the gas-phase dissociative ionization e⁻ + AlMe2(OH) → AlMe2⁺ + OH + 2 e⁻ was studied in CCSD(T)//ωB97X-D3(BJ) (remark: not checked against measurements), where its thermodynamic threshold (T = 0 K) equals 11.83 eV.

Pca2₁ HfO₂ with 3.12% Sr on cation sites, compensated by vacancies on 1.56% of O sites ((001) film, equibiaxial strain -2%, one SQS realization, cell contents Hf₃₁SrO₆₃) was studied in r2SCAN meta-GGA (remark: not checked against measurements), where its one third of the trace of the static dielectric tensor at fixed strain equals 20.1, its through-thickness static dielectric constant at fixed strain equals 21.6, its ε_∞ (mean) equals 4.67, its clamped static relative permittivity along a (long axis) equals 18.0, its clamped static relative permittivity along b equals 20.7 and its static relative permittivity ε_r along the polar c-axis at constant strain equals 21.6.

substitutional W on the Ti site in amorphous Ti₃₅Al₁₅N₅₀ (mean of the per-site values) was studied in PBEsol on r2SCAN geometries (remark: not checked against measurements; a learned potential made the glass), where its site-substitution energy against elemental bulk W and Ti equals 2.63 eV.

Within RPBE + transition-state theory with r2SCAN vibrations, V_Ca–V_Si complex in CaSi (calcium monosilicide) (Cmcm, No. 63) (remark: the same calculation in r2SCAN missed its lab check on diffusion in compounds; uses lower magnetic states in which it wasn't relaxed) is found to have a lg D of the migrating defect in the [001] direction (c axis), D in cm² s⁻¹, 300 °C of -11.9.

An O atom (bonded to 1 Ga and 2 Zn; 3.85 Å from the defect) at an O vacancy (charge +2; the missing O was bonded to 1 In and 3 Zn; nearest metals Zn at 2.2 Å, In at 2.4 Å, Zn at 2.8 Å, Ga at 3.0 Å and Zn at 3.0 Å) in amorphous In-Ga-Zn oxide (In:Ga:Zn = 1:3:6) was studied in r2SCAN meta-GGA (remark: not checked against measurements; a learned potential made the glass; without the cell's charged background, about 0.2 eV higher per unit of positive charge; with the core hole its sign may differ), where its initial-state O 1s core-level binding energy shift relative to the O average in the defect-free film equals -0.07 eV and its change in the atom's initial-state O 1s binding energy on introducing the defect equals 0.24 eV.

Within LDA on PBEsol geometries, randomly distributed Ge_Si substitutional defects in CoSi₂ (cobalt disilicide) (Fm3̄m, No. 225) (9% of Si sites, equivalent to 5.8 per 100 total lattice sites) is found to have a g(E_F), electronic density of states per atom at the Fermi level of 0.33 states/(eV atom).

the gas-phase dissociative electron attachment e⁻ + GaH2(NHMe) → GaH(NHMe) + H⁻ was studied in r2SCAN-D4//ωB97X-D3(BJ) (remark: not checked against measurements), where its thermodynamic threshold (T = 0 K) equals 2.69 eV.

CaHgSn (P6₃mc, No. 186) (r2SCAN-relaxed structure) was studied in HSE06 + Boltzmann transport with a constant mean free path (remark: not checked against measurements), where its transverse ordinary magnetoresistance Δρ/ρ_0 (three-axis mean, B × mean free path = 100 T·nm) equals 5.5 %, its transverse ordinary magnetoresistance Δρ/ρ_0 (three-axis mean, B × mean free path = 1000 T·nm) equals 170 %, its three-axis-averaged longitudinal orbital magnetoresistance at Bλ = 100 T·nm equals 1.8 % and its three-axis-averaged longitudinal orbital magnetoresistance at Bλ = 1000 T·nm equals 15 %.

The initial uptake of MoCl5 after the inhibitor butylphosphonic acid (100 Pa; a layer with a one-molecule gap in each cell wherever it stays) on pristine Mo(110) compared to a-TiO₂ with a surface OH density of 4.1 per nm² (precursor pressure of 10 Pa) was studied in transition-state theory on r2SCAN+rVV10 (no better than guessing on published processes) (remark: this method missed its lab check on sticking probabilities; first steps on ideal surfaces, not a film's selectivity; one patch of a glass that a learned potential made; this approach missed its lab check on selectivity), where its decadic logarithm of the uptake rate ratio r(Mo(110))/r(TiO₂) at 250 °C equals 0.6.

C₂H₅* → CH₃CH* + H* on Al/Ni-terminated NiAl(110) was studied in optB88-vdW//rev-vdW-DF2 (remark: not checked against measurements), where its reaction energy with each species adsorbed separately equals 0.50 eV.

Within transition-state theory on optB88-vdW//r2SCAN+rVV10, the reaction Ru(C6H6)(chd) → Ru(C6H6)* + chd (Ru(C6H6)(chd) = (benzene)(1,3-cyclohexadiene)ruthenium) on a-HfO₂ slab with 6.7 surface OH per nm² (at a gas pressure of 10 Pa, in a 1.19 nm² simulation cell) (remark: r2SCAN+rVV10 missed its lab check on sticking probabilities; a higher saddle may lie on the way; a lower path may exist; a structure isn't fully relaxed; crowded by its periodic images; one patch of a glass that a learned potential made; the saddle covers only part of the step; the saddle may be that of another motion; with estimated vibrations) is found to have a log10 of the net rate per site in s⁻¹ at 150 °C, ignoring competing reactions of -20.5, a log10 of the net rate per site in s⁻¹ at 250 °C, ignoring competing reactions of -16.1, a log10 of the net rate per site in s⁻¹ at 350 °C, ignoring competing reactions of -13.8 and a log10 of the net rate per site in s⁻¹ at 450 °C, ignoring competing reactions of -12.2.

An In atom (bonded to 5 O at 2.03 to 2.42 Å) in amorphous InGaZnO4 (cooled at 270 K/ps) (defect-free, quenched sample 3) was studied in r2SCAN meta-GGA (remark: such values missed their lab check, which had only other elements; a learned potential made the glass), where its ¹¹⁵In C_Q equals 235 MHz and its EFG asymmetry parameter η equals 0.56.